[PBE+D3] HAsTe3 (R-3, #148) (remark: without LO-TO splitting): highest optical phonon frequency at Γ = 664 cm-1
[GGA-PBEsol] Ge2SSe, two-dimensional structure, +1.5% biaxial strain in its plane (remark: without LO-TO splitting): highest optical phonon frequency at Γ = 317 cm-1
[GGA-PBE] Ba2OTe (P3m1, #156) (remark: without LO-TO splitting): highest optical phonon frequency at Γ = 313 cm-1
[LDA] Al2SbAs (Pmn21) (remark: without LO-TO splitting): highest optical phonon frequency at Γ = 364 cm-1
[MACE-MPA-0 (machine-learned potential)] LiReSbBi (I4/mmm) (remark: without LO-TO splitting): highest optical phonon frequency at Γ = 283 cm-1
[GGA-PBE] KRbAu2 (Fm-3m, #225), -2.4% biaxial strain in the (001) plane, other dimensions held (remark: without LO-TO splitting): highest optical phonon frequency at Γ = 102 cm-1
[PET-MAD-S 1.6+D3(BJ) (machine-learned potential)] YGaAlN3 (P3m1, #156) (remark: without LO-TO splitting): highest optical phonon frequency at Γ = 716 cm-1
[PET-MAD-S 1.6 (machine-learned potential)] GeSi5N8 (Pm, #6), -1.5% uniaxial strain along [010] (remark: without LO-TO splitting): highest optical phonon frequency at Γ = 1052 cm-1
[PET-OMat-S (machine-learned potential)] Au4CuIn2Sn (Pmm2, #25) (remark: without LO-TO splitting): highest optical phonon frequency at Γ = 151 cm-1
[r²SCAN] K2Ag2GeSe4 (Fddd, #70) (remark: without LO-TO splitting): highest optical phonon frequency at Γ = 284 cm-1
[MACE-MPA-0 (machine-learned potential)] Cu2GaInO4 (P-3m1, #164) (remark: without LO-TO splitting): highest optical phonon frequency at Γ = 658 cm-1
[GGA-PBEsol] GaAl2AsSb2 (Imm2, #44), at 1.5 GPa (remark: without LO-TO splitting): highest optical phonon frequency at Γ = 358 cm-1